Calculated properties

formula, space group, system, method, remark, result
Be31CoO32, "Fmm2, orthorhombic", -, r2SCAN0, the magnetic order is undecided, highest magnetic moment on any atom 2.45 μ_B; μ_0M 0.08 T
Sr2Fe2OSe2F2, I4/mmm, -, r2SCAN+U, -, shear modulus μ 40 GPa; Young modulus 101 GPa
ScIrGe(101) slab, "Pnma, orthorhombic", -, r2SCAN, -, work function Φ 3.55 eV
ordered CdTe0.25Se0.5S0.25, "I-42m, tetragonal", -, r2SCAN+rVV10, -, cell volume per atom 28.9 Å³/atom
Pb2Mn2CrO9, "P-1, triclinic", -, r2SCAN+U, the magnetic order is undecided, highest magnetic moment on any atom 2.60 μ_B; μ_0M 0.38 T; ferromagnetic stabilization energy relative to the lowest competing magnetic order 0.0 meV per magnetic atom
Mg8Hg16CSe16S8, P1, no spin, r2SCAN+rVV10, -, cell volume per atom 26.0 Å³/atom
Rh3BSb, P-1, -, r2SCAN, -, E_surf for the lowest-energy termination of the most easily formed face in the B-rich limit 0.65 J/m^2; work function Φ of the most stable surface in its lowest-energy termination (B-rich limit) 4.57 eV
Ba4Bi2O, I4mm, "(100) surface, atoms: as cut", "HSE06, as a correction to r2SCAN+rVV10", -, ionization energy (HSE06) 3.33 eV; electron affinity χ calculated with HSE06 2.26 eV
Ga14AlCrO24, "P1, triclinic", -, r2SCAN, the magnetic order is undecided, net spin moment 0.07 μB/atom
La3In5O12, "Ia-3d, cubic", -, "r2SCAN, at 300 K with vibrations", -, r2SCAN volume at 300 K including vibrational effects 15.09 Å³/atom
AgCuZnSiTe4(110) slab, "I-4, tetragonal", -, r2SCAN, "on (110), next to Ag and Cu", "r2SCAN activation energy for H2 dissociation from the gas phase 0.541 eV; energy barrier for H2 dissociation from the molecularly adsorbed state (r²SCAN) 0.71 eV; r2SCAN saddle-point energy for H2 dissociation 0.54 eV; adsorption energy ΔE_ads of H2 dissociated into neighboring fragments, calculated with r2SCAN 0.50 eV"
Zr2Al3, Cmmm, -, r2SCAN, the magnetic order is undecided, net spin moment 0.08 μB/atom